Nb₄AlC₃ MAX phase was studied in HSE06 + SOC, where its Seebeck tensor component Saa at 300 K without doping equals -12 μV K⁻¹, its Seebeck tensor component Saa at 600 K without doping equals -24 μV K⁻¹ and its Seebeck tensor component Saa at 900 K without doping equals -34 μV K⁻¹.